{"compound": "silicon (Si)", "system": "substitutional Sn dopant complexed with the Si self-interstitial, charge +1, spin 1/2, about Cs symmetry, nucleus: Si with 4 Si at 2.35 to 2.36 Å, 4.5 Å from the atom with the most spin, mean of 2 alike", "method": "r²SCAN on HSE06 geometries", "remark": "this charge is never the stable one", "atomic spin population (Voronoi partitioning) [electrons]": 0.026}